DFT results

Formula	Symmetry	Theory	Result
NaMnSeS	Pmmn	DFT (r2SCAN)	electron effective mass 0.92 mₑ
CsP2AtO8	C2/m	hybrid DFT (HSE06)	calculated band gap 4.43 eV
WCo2Ni	P4/mmm	DFT (r2SCAN)	DOS(EF) (with SOC) 0.45 per eV per atom; cohesive energy Ec including the spin-orbit interaction 5.23 eV per atom
Ga5Al6	C2/m	DFT (r2SCAN)	L* value 96; CIELAB a* 0.00; CIE 1976 b* coordinate 0.00; chroma C* 0.00